{"formula": "Ta₃Mo₄ (0001) surface", "sg": "R-3m, no. 166", "case": "19.5 Å film", "xc": "vdW-DF-cx", "density of states within about 0.2 eV of the Fermi energy [states/eV per atom]": 0.741}
{"formula": "WTi2VC4", "case": "(11-20) film, about 8 Å thick, with Nb for the outermost Ti", "xc": "SOGGA", "density of states within about 0.2 eV of the Fermi energy [states/eV per atom]": 0.503}
{"formula": "MgRuNiGa", "sg": "F-43m", "case": "(110) surface, 8.4 Å film", "xc": "PBEsol", "remark": "doubtful", "density of states within about 0.2 eV of the Fermi energy [states/eV per atom]": 0.803}
{"formula": "hexagonal FeNiGe (11-20) surface", "case": "8.0 Å film", "xc": "N12", "remark": "not the ground state", "density of states within about 0.2 eV of the Fermi energy [states/eV per atom]": 1.141, "spin polarization P close to the Fermi level [%]": -57.44, "largest local magnetic moment (spin contribution) [Bohr magnetons]": 2.430}
{"formula": "CaYCu₂Ga₄", "sg": "Amm2, no. 38", "xc": "r²SCAN", "density of states within about 0.2 eV of the Fermi energy [states/eV per atom]": 0.267}
{"formula": "Cr4Ru", "case": "(100) film, about 10 Å thick ({210} on the underlying cubic axes)", "xc": "BEEF-vdW", "density of states within about 0.2 eV of the Fermi energy [states/eV per atom]": 1.083}
{"formula": "Ir3Co", "sg": "Imm2", "xc": "HSE06", "density of states within about 0.2 eV of the Fermi energy [states/eV per atom]": 0.425, "spin polarization P close to the Fermi level [%]": -2.98, "largest local magnetic moment (spin contribution) [Bohr magnetons]": 2.409}
{"formula": "ScNiAl₄ (110) surface", "sg": "P2₁/m, no. 11", "case": "7.6 Å film", "xc": "HSE06", "density of states within about 0.2 eV of the Fermi energy [states/eV per atom]": 0.417}
{"formula": "Pt₂Sn₃", "sg": "R-3c, no. 167", "xc": "HSE06", "remark": "doubtful", "density of states within about 0.2 eV of the Fermi energy [states/eV per atom]": 0.266}
{"formula": "La3Zn2Al", "sg": "P4/mmm", "case": "(110) surface, 13.0 Å film", "xc": "PBEsol", "density of states within about 0.2 eV of the Fermi energy [states/eV per atom]": 0.881}
{"formula": "RhAgTe4", "sg": "P2/m", "xc": "r²SCAN", "density of states within about 0.2 eV of the Fermi energy [states/eV per atom]": 0.320}
{"formula": "Mn₄FePtNi₄ (110) surface", "sg": "P4mm, no. 99", "case": "8.2 Å film", "xc": "HSE06", "density of states within about 0.2 eV of the Fermi energy [states/eV per atom]": 0.267, "spin polarization P close to the Fermi level [%]": 20.71, "largest local magnetic moment (spin contribution) [Bohr magnetons]": 4.138}
{"formula": "CaRhSiN (100) surface", "sg": "P4/nmm, no. 129", "case": "5.8 Å film", "xc": "HSE06", "density of states within about 0.2 eV of the Fermi energy [states/eV per atom]": 0.224}
{"formula": "TiIn₃", "sg": "I4/mmm, no. 139", "xc": "HSE06", "density of states within about 0.2 eV of the Fermi energy [states/eV per atom]": 0.378, "avg. Fermi velocity v_F [10⁵ m/s]": 6.136}
{"formula": "LaNiAu₂ (010) surface", "sg": "Cmcm, no. 63", "case": "14.6 Å film", "xc": "r²SCAN", "density of states within about 0.2 eV of the Fermi energy [states/eV per atom]": 0.570}
{"formula": "Sc2Zr2N3", "case": "(001) film, about 11 Å thick (on the ordered crystal's own axes), with Hf for the outermost Zr", "xc": "PBEsol", "density of states within about 0.2 eV of the Fermi energy [states/eV per atom]": 0.526}
{"formula": "ZrNbSi (010) surface", "sg": "Pnma, no. 62", "case": "3.6 Å film", "xc": "MS-PBEl", "density of states within about 0.2 eV of the Fermi energy [states/eV per atom]": 0.756}
{"formula": "Zr₄SnC₂Sb (11-20) surface", "sg": "P-6m2, no. 187", "case": "8.4 Å film", "xc": "MS0", "density of states within about 0.2 eV of the Fermi energy [states/eV per atom]": 0.433}
{"formula": "U₂PN₂ (10-11) surface", "sg": "P-3m1, no. 164", "case": "8.7 Å film", "xc": "PBEsol", "remark": "doubtful: the average over energy may be far from the value at the Fermi level itself, and can even change the other way", "density of states within about 0.2 eV of the Fermi energy [states/eV per atom]": 1.662}
{"formula": "Ba₅Mg (100) surface", "sg": "C2/m, no. 12", "case": "20.5 Å film", "xc": "SOGGA", "density of states within about 0.2 eV of the Fermi energy [states/eV per atom]": 1.656}
{"formula": "Hf₂Se₃", "sg": "P2₁/m, no. 11", "xc": "r²SCAN", "density of states within about 0.2 eV of the Fermi energy [states/eV per atom]": 0.205}
{"formula": "Ta₆Zn₇ (10-11) surface", "sg": "R-3m, no. 166", "case": "4.3 Å film", "xc": "HSE06", "density of states within about 0.2 eV of the Fermi energy [states/eV per atom]": 0.638}
{"formula": "Nb₂Si (101) surface", "sg": "I4/mcm, no. 140", "case": "5.9 Å film", "xc": "r2SCAN+SOC", "density of states within about 0.2 eV of the Fermi energy [states/eV per atom]": 0.808}
{"formula": "NbNiAs (001) surface", "sg": "Pnma, no. 62", "case": "14.4 Å film", "xc": "BLYP", "density of states within about 0.2 eV of the Fermi energy [states/eV per atom]": 0.554}
{"formula": "Y₃Au₄Ga₂ (010) surface", "sg": "C2/m, no. 12", "case": "6.8 Å film", "xc": "r²SCAN", "density of states within about 0.2 eV of the Fermi energy [states/eV per atom]": 0.549}
{"formula": "SrCaAuAg", "case": "(110) thin film, about 8 Å thick", "xc": "HSE06", "density of states within about 0.2 eV of the Fermi energy [states/eV per atom]": 0.564}
{"formula": "CaScPt2Ga2", "sg": "P-3m1", "case": "(11-20) surface, 8.7 Å film", "xc": "PBEsol", "density of states within about 0.2 eV of the Fermi energy [states/eV per atom]": 0.698}
{"formula": "Sc2Mn2Ga2C", "sg": "C2/m", "case": "(100) surface, 4.3 Å film", "xc": "HSE06", "density of states within about 0.2 eV of the Fermi energy [states/eV per atom]": 0.437, "spin polarization P close to the Fermi level [%]": 32.70, "largest local magnetic moment (spin contribution) [Bohr magnetons]": 3.873}
{"formula": "TiBi₂ (100) surface", "sg": "Fddd, no. 70", "case": "8.6 Å film", "xc": "r²SCAN", "density of states within about 0.2 eV of the Fermi energy [states/eV per atom]": 0.735}
{"formula": "Nb2RhCo2", "sg": "P4/mbm", "xc": "BEEF-vdW", "density of states within about 0.2 eV of the Fermi energy [states/eV per atom]": 0.807}
{"formula": "HfCoSi (001) surface", "sg": "Pnma, no. 62", "case": "14.0 Å film", "xc": "r2SCAN+rVV10+SOC", "density of states within about 0.2 eV of the Fermi energy [states/eV per atom]": 0.777}
{"formula": "Au₂InSn", "case": "(100) thin film, about 8 Å thick ({11-20} on the underlying hexagonal axes), with Sb for the outermost In", "xc": "HSE06", "density of states within about 0.2 eV of the Fermi energy [states/eV per atom]": 0.361}